Computed values

| crystal | symmetry | case | functional | remark | result |
|---|---|---|---|---|---|
| sandwich of non-crystalline HfO2 between TiN(001) slabs (oxygen content raised by 5.2 atoms per nm²) | - | added O atom (bonded to 6 Ti at 2.19 to 2.24 Å; 4.3 Å into the electrode from the electrode's outer plane) at O on N's site (4.3 Å into the electrode from the electrode's outer plane) in a stack | r2SCAN ΔSCF | atoms' shifts narrowly missed their lab check; one small model of the interface; the stack has a lower, rebuilt form; the shift's zero is unsure by a few tenths of an eV; includes this model's interface dipole | O 1s CLS vs. the mean BE 3–5.5 Å from the metal in defect-free a-HfO2 1.48 eV |
| monoclinic ZrO2 | - | sulfur substituting for oxygen, charge 0, on the O site with 3 Zr at 2.05 to 2.16 Å, atom: O with 3 Zr at 2.04 to 2.28 Å, 2.8 Å from the defect | r2SCAN ΔSCF | such values missed their lab check | O 1s XPS chemical shift vs. the equivalent site in the defect-free crystal -0.27 eV; O 1s XPS chemical shift vs. the mean of all oxygen sites in the defect-free crystal -0.49 eV; O 1s initial-state CLS vs. the equivalent site in defect-free bulk -0.15 eV; ΔEB(O 1s) due to final-state effects (vs. the same site in the pristine host) -0.12 eV |
| amorphous InGaZnO4 of low density (5.24 g/cm³) | - | O atom (neighbours Ga at 1.83 Å (which has 4 O), In at 2.09 Å (5 O), In at 2.19 Å (5 O)), defect-free, quenched sample 4 | r2SCAN ΔSCF | not checked against measurements; a learned potential made the glass | O 1s core-level shift (CLS) from the mean O binding energy in the pristine film -0.07 eV |
| monoclinic HfO2 | P21/c | palladium substituting for hafnium, charge -2, atom: O with 3 Hf at 2.03 to 2.15 Å, 3.1 Å from the defect | HSE06 ΔSCF on r2SCAN geometries | such values missed their lab check | O 1s XPS chemical shift vs. the equivalent site in the defect-free crystal -1.25 eV; O 1s XPS chemical shift vs. the mean of all oxygen sites in the defect-free crystal -0.99 eV |